shorted BaTiO$_3$ FeCAP (P4mm phase, (001) orientation) with SrO-terminated SrRuO$_3$(001) on both sides, 17 cation planes thick, ending in TiO2, cubic perovskite SrRuO3 strained to fit the film, abrupt single-domain model, with Zr in place of all the outermost cations at its top interface, polarized away from the top interface
functional: RPBE on r2SCAN+rVV10 geometries
remark: the same calculation in HSE06 missed its lab check; a band edge is near the Fermi level in r2SCAN+rVV10, so carriers may spill into the film
electron barrier (interface that the polarization points away from): 0.69 eV
electron barrier (interface that the polarization points toward): 0.13 eV
hole barrier (interface that the polarization points away from): 1.20 eV
hole barrier (interface that the polarization points toward): 1.76 eV

Sc- and Ta-codoped o-HfO$_2$ (Pca2₁), Sc at 6.25% and Ta at 6.25% of the cation sublattice, stress-free, one quasi-random Hf28Sc2Ta2O64 cell
functional: r2SCAN+rVV10
mean Born effective charge of Sc: 4.02 e
mean Born effective charge of Hf: 5.22 e
mean Born effective charge of Ta: 6.18 e
mean Born effective charge of O: -2.60 e

wz-AlN:Ca,Zr with 4.17% Ca and 4.17% Zr as percentages of all cation sites, stress-free, one quasi-random Al44Ca2Zr2N48 cell
functional: DFT-r2SCAN
longitudinal sound speed along c at open circuit: 10.28 km/s

gas-phase dissociative ionization e⁻ + InMe2(NHMe) → InMe2⁺ + NHMe + 2 e⁻
functional: PBE0-D3(BJ)//ωB97X-D3(BJ)
remark: not checked against measurements
thermochemical threshold energy at 0 K: 8.60 eV

β-Si3N4 [P63/m], Ge on Si's site next to O on N's site, charge 0, spin 1/2, on the N site with 3 Si at a mean 1.73 Å, about Cs symmetry, nucleus: N with 3 Si at 1.75 to 1.76 Å, 2.55 Å from the atom with the most spin
functional: DD-PBE0 on HSE06 geometries
remark: this charge is never the stable one
isotropic ¹⁴N hyperfine coupling a: 6.80 MHz
axial ¹⁴N hyperfine coupling b (A∥ = a + 2b): 3.48 MHz
quadrupole coupling eQVzz/h of ¹⁴N: -1.94 MHz
net spin on the atom (in its Voronoi cell): 0.068 electrons

Ti [P63/mmc], W on Ti's site
functional: DFT-r2SCAN
magnetic moment of W: 0.0 μB
relaxation volume: -2.4 Å³
shortest W-Ti distance: 2.84 Å

H_O (one H on an O site) in amorphous In-Sn-Zn oxide with In:Sn:Zn = 3:1:2, 11 sampled sites that can trap electrons, Fermi level at the conduction band minimum
functional: DFT-HSE06
remark: a learned potential made the glass; not checked against measurements
share of sites whose stable charge is +1: 100 %

2H-WSe2 [P63/mmc], interstitial Si
functional: DD-RSH-CAM
remark: a lower state may be missing; a charge may not be stable; this method missed its lab check
transition level above valence band (0/-1): 0.86 eV
transition level below conduction band (0/-1): 0.65 eV
transition level above valence band (-1/-2): 0.86 eV
transition level below conduction band (-1/-2): 0.65 eV